First-principles data

Compound; Symmetry; System; Functional; Remark; Result; measured
Y₄AsP₂Se; No. 10; biaxially strained by +1.5% in the (001) plane, cell otherwise fixed; PBEsol; without LO-TO splitting; highest optical phonon frequency at Γ 294 cm⁻¹; -
Hf₂IrPd; No. 139; -; r2SCAN; -; lowest Γ-point phonon frequency excluding acoustic modes (imaginary reported as negative) 60.79 cm⁻¹; -
K3Rh3Te5Se; Cm; -; PBEsol; doubtful; static dielectric constant κ 18.4; -
Ta₂Pd₅RuSi₄; No. 139; -; r2SCAN; -; "electronic density of states near the Fermi level (within about 0.4 eV) 0.620 states/eV per atom; largest normal-mode wavenumber at the simulation cell's Brillouin-zone center 314.6 cm⁻¹"; -
SrLaAg2Si2; P-3m1; -; PBEsol; -; lowest Γ-point phonon frequency excluding acoustic modes (imaginary reported as negative) 82.53 cm⁻¹; -
Cs2K2Na3LiTe4; Fmm2; -; HSE06; doubtful: it includes the strain energy of another functional's geometry; E_mix (ref. CsKNa₂Te₂ and CsKLi₂Te₂, both P4mm) 9.345 meV per atom; -
BaBi₂O₆; No. 162; -; RS-DDH; -; calculated smallest valence-to-conduction band gap at the same k-point 3.377 eV; optical gap 1.93 eV (diffuse reflectance)
Li₄CdN₂; No. 166; -; MS1; -; calculated Eg 0.83 eV; -